In3GaAs2P2 (space group Pmm2) was studied in DFT-HSE06, where its average nearest-neighbor distance around As (CN = 4) equals 2.584 Å.
Within DFT-r2SCAN, In4AlAs2NSb2 (space group Cm) is found to have an average nearest-neighbor distance around As (CN = 4) of 2.618 Å and an average nearest-neighbor distance around N (CN = 4) of 2.212 Å.
ordered CuGe<sub>2</sub>Sb<sub>0.5</sub>As<sub>2.5</sub> (space group #8) was studied in DFT-r2SCAN, where its average nearest-neighbor distance around As (CN = 4) equals 2.447 Å and its average nearest-neighbor distance around Sb (CN = 4) equals 2.552 Å.
Within DFT-r2SCAN, InGa<sub>3</sub>As<sub>3</sub>N (space group #6) is found to have an average nearest-neighbor distance around As (CN = 4) of 2.471 Å and an average nearest-neighbor distance around N (CN = 4) of 2.127 Å.
Within DFT-HSE06, B<sub>4</sub>AsP<sub>3</sub> (space group #8) is found to have an average nearest-neighbor distance around As (CN = 4) of 2.031 Å and an average nearest-neighbor distance around P (CN = 4) of 1.971 Å.
Within DFT-r2SCAN, ordered MgSiP<sub>0.5</sub>Sb<sub>0.5</sub>As (space group #5) is found to have an average nearest-neighbor distance around As (CN = 4) of 2.505 Å and an average nearest-neighbor distance around Sb (CN = 4) of 2.677 Å.
Within DFT-r2SCAN, Mn2As3P5 (space group P1) is found to have an average nearest-neighbor distance around As (CN = 4) of 2.341 Å.